DFT results

Experiment gives unstrained SrTiO3 (perovskite, Pm-3m) a band gap of 3.25 eV (indirect). With HSE06 hybrid DFT, we obtain for cubic strontium titanate (Pm-3m) (uniaxial strain ∥ [001]: +3%) a calculated band gap of 3.16 eV. In the lab, MoC (phase not stated) shows a band gap of 0 eV (a metal, no gap). With GGA-PBEsol, we obtain for gamma'-molybdenum monocarbide a calculated band gap of 0.00 eV. With GGA-PBEsol, we obtain for KLi2BN2 (I4/mmm) (+1% biaxial strain in the (110) plane) a calculated band gap of 3.42 eV. Calculations on NbFeTe4 (Pm) ((001) biaxial strain, ε = +1.5%) with rev-vdW-DF2 yield a calculated band gap of 0.00 eV.